First-principles data

According to r2SCAN+rVV10, a slab model of the tetragonal HfO2 (100) surface (P42/nmc, free-standing, 8 cation layers) (Miller indices based on a 3.6 × 3.6 × 5.2 Å unit cell, each surface carrying 3 extra O in peroxide form per 37 Å² cell) (remark: not checked against measurements; it may have no barrier to the lower form; rough, as the bare film leaves this phase; only metastable) has an energy change from the bare film (per O added as a peroxide, taking up O2, negative if favorable) of 0.608 eV. At the r2SCAN+rVV10 level, an unsupported (001) nanosheet comprising 12 cationic layers of orthorhombic Pca21-ZrO2 (polar along c, F⁻ addition (positive face) paired with O-to-F exchange (negative face), 1 of each per cell, in-plane area 27 Å²) (remark: not checked against measurements; rough, as the bare film leaves this phase) shows an energy change from the bare film (per pair of charges put on the faces, taking up HF and giving off H2O, negative if favorable) of -2.798 eV. At the r2SCAN on r2SCAN+rVV10 geometries level, an unsupported (001) nanosheet comprising 6 cationic layers of orthorhombic Pca21-Hf0.5Zr0.5O2 (polar axis c, Hf and Zr in alternate planes, with 1 × (O²⁻ added on the positive face and O²⁻ taken off on the negative face) per 26 Å² cell, faces named by its polarization as cut) (remark: not checked against measurements; the film left that phase as it relaxed, and what it became depends on the search; rough, as the bare film leaves this phase) shows an energy change from the bare film (per pair of charges put on the faces, negative if favorable) of -0.401 eV. According to LDA on r2SCAN+rVV10 geometries, a (0001) slab in vacuum with 2 cation layers cleaved from bulk wurtzite GaN (space group P6_3mc) (2×2 periodicity, ion pairs adsorbed at 3 per 35 Å², OH⁻ on the positive side and H⁺ on the negative side) (remark: not checked against measurements; rough, as the bare film leaves this phase) has an energy change from the bare film (per pair of charges put on the faces, taking up H2O, negative if favorable) of -1.870 eV. According to r2SCAN+rVV10, an unsupported 6-cation-layer slab model of the brookite TiO2 (100) surface (reference cell for hkl: 9.2 × 5.4 × 5.1 Å, adsorbate loading per face: 1 NH3 per 28 Å²) has an energy change from the bare film (per NH3 taken up, negative if favorable) of -1.539 eV. According to HSE06 on r2SCAN+rVV10 geometries, a (0001) slab in vacuum with 3 cation layers cleaved from bulk wurtzite ZnO (space group P6_3mc) (2×2 cell, with 1 × (O²⁻ added on the positive face and O²⁻ taken off on the negative face) per 36 Å² cell) (remark: not checked against measurements; rough, as the bare film leaves this phase) has an energy change from the bare film (per pair of charges put on the faces, negative if favorable) of 2.511 eV.